{"formula": "gas-phase dissociative electron attachment e⁻ + SiMe3(dmae) → SiMe3 + dmae⁻", "case": "dmae: 2-dimethylaminoethoxo", "xc": "ωB97M-V//ωB97X-D3(BJ)", "remark": "not checked against measurements", "thermodynamic threshold energy at 0 K [eV]": 3.37}
{"formula": "gas-phase ion-pair formation e⁻ + GeCpCl3 → GeCl3⁻ + Cp⁺ + e⁻", "xc": "B2GP-PLYP-D3(BJ)//ωB97X-D3(BJ)", "remark": "not checked against measurements", "thermodynamic threshold energy at 0 K [eV]": 7.07}
{"formula": "the gas-phase dissociative electron attachment e⁻ + Se(OEt)2 → Se(OEt)⁻ + OEt", "xc": "CCSD(T)//ωB97X-D3(BJ)", "remark": "not checked against measurements; a structure keeps a stray imaginary mode", "thermodynamic threshold energy at 0 K [eV]": 0.64}
{"formula": "electron-impact cracking of BF(NH₂) gas to BF⁺ + NH₂ + 2e⁻", "xc": "B2GP-PLYP-D3(BJ)//ωB97X-D3(BJ)", "remark": "not checked against measurements", "thermodynamic threshold energy at 0 K [eV]": 14.31}
{"formula": "the gas-phase dissociative electron attachment e⁻ + Si(iPr)F2 → Si(iPr)F⁻ + F", "xc": "CCSD(T)//ωB97X-D3(BJ)", "remark": "not checked against measurements", "thermodynamic threshold energy at 0 K [eV]": 4.69}
{"formula": "ionizing collision of an electron with a free WOCl molecule producing WO + Cl⁺ + 2e", "xc": "PBE0-D3(BJ)//ωB97X-D3(BJ)", "remark": "not checked against measurements; a ground state's spin is unsure", "thermodynamic threshold energy at 0 K [eV]": 17.69}
{"formula": "the gas-phase dissociative ionization e⁻ + HfOBr → HfO + Br⁺ + 2 e⁻", "xc": "ωB97M-V//ωB97X-D3(BJ)", "remark": "not checked against measurements", "thermodynamic threshold energy at 0 K [eV]": 15.14}
{"formula": "the gas-phase dissociative ionization e⁻ + CHFCl → CHF + Cl⁺ + 2 e⁻", "xc": "PBE0-D3(BJ)//ωB97X-D3(BJ)", "remark": "not checked against measurements", "thermodynamic threshold energy at 0 K [eV]": 16.77}
{"formula": "the gas-phase dissociative electron attachment e⁻ + Ti(OtBu)2 → Ti(OtBu)⁻ + OtBu", "xc": "PBE0-D3(BJ)//ωB97X-D3(BJ)", "remark": "not checked against measurements", "thermodynamic threshold energy at 0 K [eV]": 4.27}
{"formula": "gas-phase dissociative ionization e⁻ + InMeI → InI + CH3⁺ + 2 e⁻", "xc": "CCSD(T)//ωB97X-D3(BJ)", "remark": "not checked against measurements", "thermodynamic threshold energy at 0 K [eV]": 10.42}
{"formula": "gas-phase dissociative ionization e⁻ + PGMEA → CH3OCH2CH(CH3)OCO⁺ (as loosely held pieces) + CH3 + 2 e⁻", "case": "parent molecule: 1-methoxy-2-propyl acetate", "xc": "ωB97M-V//ωB97X-D3(BJ)", "thermodynamic threshold energy at 0 K [eV]": 9.90}
{"formula": "the gas-phase dissociative electron attachment e⁻ + Ta(SiCl3)Cl4 → TaCl4 + SiCl3⁻", "xc": "B2GP-PLYP-D3(BJ)//ωB97X-D3(BJ)", "remark": "not checked against measurements", "thermodynamic threshold energy at 0 K [eV]": -0.65}
{"formula": "gas-phase ion-pair dissociation e⁻ + InCl₂(NH₃) → InCl(NH₃)⁺ + Cl⁻ + e⁻", "xc": "ωB97M-V//ωB97X-D3(BJ)", "remark": "not checked against measurements", "thermodynamic threshold energy at 0 K [eV]": 6.88}
{"formula": "the gas-phase dissociative electron attachment e⁻ + NbO(NH2)3 → NbO(NH2)2 + NH2⁻", "xc": "r2SCAN-D4//ωB97X-D3(BJ)", "remark": "not checked against measurements; a structure keeps a stray imaginary mode", "thermodynamic threshold energy at 0 K [eV]": 3.36}
{"formula": "gas-phase dissociative electron attachment e⁻ + ScMe2 → ScMe⁻ + CH3", "xc": "PBE0-D3(BJ)//ωB97X-D3(BJ)", "remark": "not checked against measurements", "thermodynamic threshold energy at 0 K [eV]": 1.99}
{"formula": "gas-phase ion-pair dissociation e⁻ + TaF₅(OH₂) → TaF₄(OH₂)⁺ + F⁻ + e⁻", "xc": "r2SCAN-D4//ωB97X-D3(BJ)", "remark": "not checked against measurements", "thermodynamic threshold energy at 0 K [eV]": 9.56}